Calculated properties

With r2SCAN on HSE06 geometries, we obtain for Hf on Y's site next to Hf on Y's site in cubic Y2O3 (space group Ia-3) (charge -1, spin 1/2, on the Y site with 6 O at a mean 2.28 Å and the Y site with 6 O at a mean 2.28 Å, about C1 symmetry, nucleus: Y with 6 O at 2.25 to 2.36 Å, 3.77 Å from the atom with the most spin) (remark: hardly checked against measurements for such a metal; the orbital term is left out, and may be large; the isotropic part lacks core polarization) a ⁸⁹Y isotropic hyperfine coupling constant of -25.3 MHz and an axial component b of the ⁸⁹Y hyperfine tensor (where A∥ = a + 2b) of -3.74 MHz.